DD-PBE0 on HSE06 geometries gives the F$_{N}$–Fe$_{Ga}$ center in wurtzite gallium(III) nitride (space group #186) (charge +2, spin 5/2, about Cs symmetry, nucleus: Ga with 4 N at 1.94 to 1.95 Å, 3.23 Å from the atom with the most spin) a quadrupole coupling eQVzz/h of ⁶⁹Ga of -6.52 MHz and a net spin on the atom (in its Voronoi cell) of 0.015 electrons.